Formula, Space group, Case, Theory, Result
Sr2AgAuO4, "C2/m, no. 12", "(010) facet, terminated by half a layer of Sr, with O beneath", r2SCAN meta-GGA, outward shift δz of outer Sr atoms with respect to mid-slab -0.28 angstrom
Ga3AlN4, Cm, "neutral Al vacancy, Al-rich", r2SCAN meta-GGA, formation energy without structural relaxation 10.19 eV; change in total magnetic moment 3 μB